Computed values

Calculations on Ti2GeO6 [C222, No. 21] with GGA-PBEsol yield a highest Γ-point phonon frequency of the simulation cell of 994.5 cm-1.